α-quartz SiO2 (P3221), Hf on Si's site next to interstitial O / PBE0 (remark: Hf_Si–O_i(+1) is lower with its parts further apart) / binding energy (Hf(Si)[0] + O(i)[+1] -> (Hf(Si)–O(i))[+1], > 0 is attractive) 0.64 eV
baddeleyite-type HfO2, F at the O position complexed with Ba at the Hf position / DFT-HSE06 (remark: the host may rearrange around Ba_Hf–F_O(+2); a lower state of Ba_Hf–F_O(+2) may be missing; the host may rearrange around Ba_Hf(+1); a lower state of Ba_Hf(+1) may be missing) / binding energy (Fermi level at the host's own trapped hole's level, > 0 is attractive) 0.44 eV